Calculated properties

Q: What does r2SCAN+rVV10 give for the W (110)/Ti2N (110) interface?
A: The work of separation is 3.69 J/m², the work of adhesion (at most twice the metal's surface energy) is 3.69 J/m², the contact angle is 93.3 degrees and the spacing is 2.00 Å.

Q: What does r2SCAN+rVV10 give for MgF2 (101) grown on cubic CdSe (110), coincidence cell 2?
A: The work of separation is 0.281 J/m², the shortest distance across is 2.40 Å and the interface dipole is -0.116 eV.

Task: estimate the r2SCAN+rVV10 result for IrO2 (100) grown on MgSb2O6 (100) (remark: this method failed a lab check: work of separation).
Answer: work of separation 3.97 J/m²

Q: What does r2SCAN+rVV10 give for C2/m Lu2Si2O7(010) on I4/mmm Ca4As2O(103)?
A: The work of separation is 1.31 J/m², the shortest distance across is 2.11 Å and the interface dipole is -0.797 eV.

Q: What does r2SCAN+rVV10 give for KF (100) grown on K2PtCl4 (111)?
A: The work of separation is 0.130 J/m², the shortest distance across is 2.66 Å and the interface dipole is -1.03 eV.

Task: estimate the r2SCAN+rVV10 result for IrO2 (100) grown on hexagonal Co (0001).
Answer: work of separation 3.56 J/m², shortest distance across 1.92 Å and contact potential 1.23 eV

Q: What does r2SCAN+rVV10 give for WC (10-10) grown on TiN (100)?
A: The work of separation is 2.28 J/m², the shortest distance across is 2.14 Å and the contact potential is 2.78 eV.

Q: What does r2SCAN+rVV10 give for MoB2 (10-14) grown on LaRhO3 (001) (remark: this method failed a lab check: work of separation)?
A: The work of separation is 3.25 J/m².

Task: estimate the r2SCAN+rVV10 result for CaF2 (111) grown on CaS (100).
Answer: work of separation 0.516 J/m², shortest distance across 2.25 Å and interface dipole -0.152 eV

Task: estimate the r2SCAN+rVV10 result for Fm-3m PbTe(100) on Pmc21 ScAlN2(010) [wurtzite (10-10)].
Answer: work of separation 0.990 J/m², shortest distance across 2.40 Å and interface dipole 1.37 eV

Task: estimate the r2SCAN+rVV10 result for InP (110) grown on As2Te3 (201).
Answer: work of separation 0.323 J/m², shortest distance across 2.50 Å and interface dipole 0.282 eV

Q: What does r2SCAN+rVV10 give for Fm-3m YSb(100) on F-43m AlSb(100) (remark: this method failed a lab check: work of separation)?
A: The work of separation is 1.18 J/m².

Task: estimate the r2SCAN+rVV10 result for R-3c Cr2O3(01-12) on Pcca BiGaO3(100), fit 3.
Answer: work of separation 1.62 J/m², shortest distance across 1.94 Å and interface dipole 0.887 eV

Q: What does r2SCAN+rVV10 give for P63/mmc Zr2InN(0001) on R-3m B6P(0001) (remark: this method failed a lab check: work of separation)?
A: The work of separation is 4.47 J/m².

Task: estimate the r2SCAN+rVV10 result for CsCl (110) grown on BaS (100).
Answer: work of separation 0.310 J/m², shortest distance across 3.35 Å and interface dipole -0.273 eV

Task: estimate the r2SCAN+rVV10 result for Fm-3m Pt(100) on P21/c TaON(111) (remark: this method failed a lab check: work of separation).
Answer: work of separation 2.09 J/m²

Q: What does r2SCAN+rVV10 give for Fm-3m MgO(100) on I-42d CuAlTe2(001)?
A: The work of separation is 0.208 J/m², the shortest distance across is 3.10 Å and the interface dipole is -0.230 eV.

Task: estimate the r2SCAN+rVV10 result for Pt2B (10-10) grown on AlN (10-10) (remark: this method failed a lab check: work of separation).
Answer: work of separation 2.47 J/m²

Q: What does r2SCAN+rVV10 give for Ti3Al (10-10) grown on MnF2 (101) (remark: this method failed a lab check: work of separation)?
A: The work of separation is 2.17 J/m².

Q: What does r2SCAN+rVV10 give for Mo5Ge3 (100) grown on MgPd (100)?
A: The work of separation is 2.74 J/m², the shortest distance across is 2.42 Å and the contact potential is -0.446 eV.

Q: What does r2SCAN+rVV10 give for bcc W (110) grown on YbIn (100), coincidence cell 2?
A: The work of separation is 3.02 J/m², the shortest distance across is 2.78 Å and the contact potential is 0.916 eV.

Task: estimate the r2SCAN+rVV10 result for P3121 AlAsO4(01-12) on P3121 GaPO4(10-12).
Answer: work of separation 1.78 J/m², shortest distance across 1.74 Å and interface dipole -0.319 eV

Task: estimate the r2SCAN+rVV10 result for the Ir (001)/KTaO3 (110) interface (remark: this method failed a lab check: a work of adhesion's change between two substrates).
Answer: work of separation 1.38 J/m², work of adhesion (at most twice the metal's surface energy) 1.38 J/m² and contact angle 128 degrees

Task: estimate the r2SCAN+rVV10 result for RbF (100) grown on tetragonal BaTiO3 (100), coincidence cell 2.
Answer: work of separation 0.628 J/m², shortest distance across 1.90 Å and interface dipole -2.01 eV

Task: estimate the r2SCAN+rVV10 result for WC (11-20) grown on NbSi2 (0001).
Answer: work of separation 4.41 J/m², shortest distance across 2.04 Å and contact potential 0.552 eV

Task: estimate the r2SCAN+rVV10 result for NaCl (100) grown on cubic LaAlO3 (110).
Answer: work of separation 0.398 J/m², shortest distance across 2.28 Å and interface dipole -0.761 eV

Q: What does r2SCAN+rVV10 give for Cu (110) grown on VNi3 (001), coincidence cell 3?
A: The work of separation is 4.09 J/m², the shortest distance across is 2.41 Å and the contact potential is -0.237 eV.

Task: estimate the r2SCAN+rVV10 result for NbSe2 (0001) grown on NiGe (001).
Answer: work of separation 1.26 J/m², shortest distance across 2.42 Å and contact potential 1.16 eV

Q: What does r2SCAN+rVV10 give for IrO2 (100) grown on cubic La2O3 (110) (remark: this method failed a lab check: work of separation)?
A: The work of separation is 1.57 J/m².

Q: What does r2SCAN+rVV10 give for GaSb (110) grown on SrAs (10-10)?
A: The work of separation is 0.985 J/m², the shortest distance across is 2.61 Å and the interface dipole is 1.83 eV.

Task: estimate the r2SCAN+rVV10 result for LiPb (01-12) grown on Cs2PtC2 (11-20) (remark: this method failed a lab check: work of separation).
Answer: work of separation 0.643 J/m²

Q: What does r2SCAN+rVV10 give for hexagonal NbN (10-10) grown on SrTe (100) (remark: this method failed a lab check: work of separation)?
A: The work of separation is 0.582 J/m².